DFT results

compound & space group & case & theory & result \\
\hline
TaCuS2 & No. 186 & - & PBE & lattice parameter a 3.376 Å; lattice parameter c 13.34 Å; ρ 7.787 g/cc; avg. NN distance r_NN 2.314 Å; shortest S–X distance (X in the first shell) 2.211 Å; distance from S to its farthest first-shell neighbor 2.524 Å \\
RbVMnO6 & Imma & +2.25% biaxial strain in the (100) plane & LDA & lattice parameter a 6.641 Å; b lattice parameter 7.046 Å; lattice parameter c 9.836 Å; ρ 4.147 g/cc; avg. NN distance r_NN 1.939 Å; shortest Mn–X distance (X in the first shell) 1.747 Å \\
Mo3CoB3 & No. 63 & - & PBE & lattice parameter a 3.164 Å; b lattice parameter 8.454 Å; lattice parameter c 10.78 Å \\
Rb3NiCrO4 & Cmcm & - & PBE+U & lattice parameter a 6.477 Å; b lattice parameter 9.854 Å; lattice parameter c 11.16 Å \\